Crystal; Symmetry; Method; Remark; E_f [eV/atom]
PdAuAl4; P4/mmm; LDA; doubtful: it includes the strain energy of another functional's geometry; -0.58